Calculated properties

tetragonal (P42/nmc) ZrO2 with Ga on 6.25% of the cation sites and Nb on 6.25% of the cation sites, stress-free, one quasi-random Zr28Ga2Nb2O64 cell
functional: DFT-PBEsol
remark: the same calculation in r2SCAN+rVV10 missed its lab check; the cell is held, and may deform if free
one third of the trace of the static dielectric tensor at fixed strain: 63.8
minimum principal static dielectric constant (clamped, constant strain): 19.2
second-largest principal static permittivity at constant strain: 77.6
largest principal static ε_r at constant strain: 94.7

vacancy-compensated Sc-doped Pca2₁ Hf0.5Zr0.5O2, Sc on 6.25% of cation sites and vacancies on 1.56% of O sites, fully relaxed, single Hf15Zr15Sc2O63 SQS
functional: DFT (LDA)
one third of the trace of the static dielectric tensor at fixed strain: 22.6
ε_aa(0) at fixed strain, a being the long axis: 19.9
static dielectric constant along b at fixed strain: 24.2
static relative permittivity ε_r along the polar c-axis at constant strain: 23.8

anatase cell of 16 TiO2 units with 2 Al and 1 Mo occupying Ti positions, energetically most favorable arrangement found, stress-free cell (P-4m2), referred to ideal anatase axes with a ≤ b, mechanically clamped single-domain response at 0 K
functional: r2SCAN+rVV10 with PBEsol's Born charges and ε∞
remark: this method missed its lab check
isotropic average of the static dielectric tensor: 37.8
static dielectric constant along a: 44.0
b-axis static k value: 44.0
static dielectric tensor component ε_cc: 25.5

monoclinic (P21/c) ZrO2 with Er on 12.5% of the cation sites and compensating vacancies on 3.12% of the O sites, stress-free, one quasi-random Zr28Er4O62 cell
functional: DFT-PBEsol
one third of the trace of the static dielectric tensor at fixed strain: 20.1
minimum principal static dielectric constant (clamped, constant strain): 17.3
second-largest principal static permittivity at constant strain: 20.6
largest principal static ε_r at constant strain: 22.4